DFT results

1. SrFe2P4O14 [P-1], FM spin arrangement: DFT (PBEsol) maximum local spin moment 4.075 μ_B
2. WTi3O8 [C2/m], +1% isotropic strain within the (001) plane: DFT (r2SCAN) maximum local spin moment 0.969 μ_B, E(ε) − E(0) 1.595 meV per atom, mean in-plane stress (negative in compression) 2.859 GPa
3. NaMnH3 [Pm-3m], +0.75% isotropic strain within the (111) plane: MS2 (remark: not the ground state) maximum local spin moment 3.993 μ_B
4. CuZnFe4O8 [R3m]: PBE+U maximum local spin moment 4.270 μ_B
5. La2CoCuSb4 [P-4m2], biaxially strained by +1.5% in the (001) plane, cell otherwise fixed: WC (remark: doubtful) maximum local spin moment 0.854 μ_B
6. Rb3Ni2ZnF9 [P4/mmm]: DFT (r2SCAN) maximum local spin moment 1.780 μ_B
7. WMoZn12 [R-3m], biaxially strained by -4.5% in the (0001) plane, cell otherwise fixed: DFT (PBE) maximum local spin moment 0.099 μ_B, E(ε) − E(0) 62.95 meV per atom, mean in-plane stress (negative in compression) -14.81 GPa
8. H4MnO2BrCl [Cm], uniaxial strain ∥ [010]: +0.5%: DFT (PBE) maximum local spin moment 4.117 μ_B
9. Co2RhNiP2 [P-62m], pressurized to 5 GPa: DFT (r2SCAN) maximum local spin moment 0.796 μ_B
10. MnSe [F-43m], collinear AFM, moments changing sign from one (001) plane to the next: DFT (PBE) maximum local spin moment 3.760 μ_B
11. CrSBr, 2D sheet: hybrid DFT (HSE06) maximum local spin moment 3.027 μ_B
12. gamma-HMnO2 [P21/c], at 16 GPa: DFT (PBEsol) maximum local spin moment 3.229 μ_B
13. RbCdCoF5 [Imma]: PBE+U maximum local spin moment 2.780 μ_B
14. CsCrP2Se7 [C2]: DFT (LDA) maximum local spin moment 2.647 μ_B
15. Ti8Fe7Al15 [Imm2]: DFT (PBE) maximum local spin moment 1.060 μ_B
16. Gd3Ni7BC [P63/mmc]: PBE+U maximum local spin moment 6.950 μ_B